First-principles data

Calculations on La2GaAl (Amm2) with r²SCAN yield a real part of the relative permittivity at 633 nm of 5.0 and an ε″(633 nm) of 23.
With r2SCAN+rVV10, we obtain for Bi2In3Mg2 (C2/m) a reflectance at a wavelength of 450 nm of 75 %, a reflectance at a wavelength of 550 nm of 72 %, a reflectance at a wavelength of 633 nm of 68 % and a reflectance at a wavelength of 650 nm of 69 %.
Calculations on Hf2K3NaS6 (C2/m) with r²SCAN yield an avg. Bader vol. (K) of 20.6 Å^3, an avg. Bader vol. (Na) of 8.9 Å^3, an avg. Bader vol. (Hf) of 12.6 Å^3 and an avg. Bader vol. (S) of 31.6 Å^3.
Calculations on F4SrZn (Cmc21) with r²SCAN yield an electron effective mass along the c axis of 0.54 mₑ, an electron effective mass along a of 0.54 mₑ and an effective mass of electrons along the crystallographic b axis of 0.57 mₑ.